First-principles data

Within DFT-PBEsol, a neutral native Se interstitial (Seᵢ) in Sc₆BSe₅ in C2/m (36-site supercell, all Δμ = 0 relative to the elemental phases) is found to have an E_form of 2.25 eV.